DFT results

r²SCAN+rVV10 gives one H2O molecule in amorphous-phase As$_2$Se$_3$ (at the bottleneck of one simulation cell, centered 1.99 Å from the nearest atom of the unperturbed glass, shortest guest–host contact H···Se 2.32 Å) (remark: a learned potential made the glass; one of the path's saddles is unconfirmed, so the barrier may be too low; a lower path may be missing) a hop length d over the migration barrier of 4.2 Å, a greatest start-to-end displacement of an atom of the glass matrix in the activated hop of 1.1 Å, a single-hop migration barrier from the shallower site (coarser settings) of 0.24 eV and a single-hop migration barrier from the deeper site (coarser settings) of 0.52 eV. r²SCAN+rVV10 predicts that one Ne atom in amorphous Al2SiO5 (at one cell's bottleneck, in a ring of 4 Al, 2 Si and 6 O atoms, centred 1.86 Å from the nearest atom of the undisturbed glass, closest contact Ne to O 2.25 Å) (remark: a learned potential made the glass) has a hop length d over the migration barrier of 6.0 Å, a greatest start-to-end displacement of an atom of the glass matrix in the activated hop of 0.5 Å, a single-hop migration barrier from the shallower site (coarser settings) of 0.21 eV and a single-hop migration barrier from the deeper site (coarser settings) of 1.21 eV. r²SCAN+rVV10 gives one Ar atom in amorphous TiSi2O6 (at one cell's bottleneck, in a ring of 2 Ti, 4 Si and 6 O atoms, centred 2.19 Å from the nearest atom of the undisturbed glass, closest contact Ar to O 2.67 Å) (remark: a learned potential made the glass; bonds of the glass change) a hop length d over the migration barrier of 6.9 Å, a greatest start-to-end displacement of an atom of the glass matrix in the activated hop of 0.1 Å, a single-hop migration barrier from the shallower site (coarser settings) of 1.35 eV and a single-hop migration barrier from the deeper site (coarser settings) of 1.37 eV. r²SCAN+rVV10 gives one H2 molecule in amorphous Y2O3 (at one cell's bottleneck, in a ring of 3 Y and 3 O atoms, centred 1.68 Å from the nearest atom of the undisturbed glass, closest contact H to O 1.62 Å) (remark: a learned potential made the glass; bonds of the glass change; for the intact gas, which may also react with the glass; counted from a lower form of the glass; a lower path may be missing) a hop length d over the migration barrier of 4.2 Å, a greatest start-to-end displacement of an atom of the glass matrix in the activated hop of 0.2 Å, a single-hop migration barrier from the shallower site (coarser settings) of 1.07 eV and a single-hop migration barrier from the deeper site (coarser settings) of 1.60 eV. r²SCAN+rVV10 predicts that one H2 molecule in amorphous-phase Sc$_2$O$_3$ (at one cell's bottleneck, in a ring of 3 Sc and 3 O atoms, centred 1.83 Å from the nearest atom of the undisturbed glass, closest contact H to O 1.87 Å) (remark: a learned potential made the glass; bonds of the glass change; for the intact gas, which may also react with the glass) has a hop length d over the migration barrier of 3.0 Å, a greatest start-to-end displacement of an atom of the glass matrix in the activated hop of 0.2 Å, a single-hop migration barrier from the shallower site (coarser settings) of 1.04 eV and a single-hop migration barrier from the deeper site (coarser settings) of 1.30 eV. r²SCAN+rVV10 gives one triplet O2 molecule in amorphous-phase MgSiO$_3$ (at one cell's bottleneck, in a ring of 3 Mg, 2 Si and 5 O atoms, centred 1.54 Å from the nearest atom of the undisturbed glass, closest contact O to Mg 1.97 Å) (remark: a learned potential made the glass; bonds of the glass change; the search can miss sites where the gas takes an electron or reacts; the gas is partly an ion, which semilocal DFT favours; a lower path may be missing) a hop length d over the migration barrier of 3.3 Å, a greatest start-to-end displacement of an atom of the glass matrix in the activated hop of 1.1 Å, a single-hop migration barrier from the shallower site (coarser settings) of 0.60 eV and a single-hop migration barrier from the deeper site (coarser settings) of 1.10 eV. r²SCAN+rVV10 predicts that one Ne atom in amorphous-phase GeSe$_2$ (at the bottleneck of one simulation cell, centered 2.62 Å from the nearest atom of the unperturbed glass, shortest guest–host contact Ne···Se 2.84 Å) (remark: a learned potential made the glass) has a hop length d over the migration barrier of 4.5 Å, a greatest start-to-end displacement of an atom of the glass matrix in the activated hop of 0.5 Å, a single-hop migration barrier from the shallower site (coarser settings) of 0.27 eV and a single-hop migration barrier from the deeper site (coarser settings) of 0.39 eV. r²SCAN+rVV10 predicts that one triplet O2 molecule in amorphous-phase GeO$_2$ (at one cell's bottleneck, in a ring of 8 Ge and 8 O atoms, centred 1.44 Å from the nearest atom of the undisturbed glass, closest contact O to O 2.57 Å) (remark: a learned potential made the glass; bonds of the glass change; the search can miss sites where the gas takes an electron or reacts; the barrier is only a lower bound for its path) has a hop length d over the migration barrier of 3.0 Å, a greatest start-to-end displacement of an atom of the glass matrix in the activated hop of 1.3 Å, a single-hop migration barrier from the shallower site (coarser settings) of 0.00 eV and a single-hop migration barrier from the deeper site (coarser settings) of 1.02 eV.